ordered BeZnS1.75Se0.25 (P3m1, #156) by MN15 → calculated minimum vertical band gap 5.667 eV
CaMg2As2 (P-3m1), on the lattice of CaMg2P2 by DD-PBE0 → calculated minimum vertical band gap 2.707 eV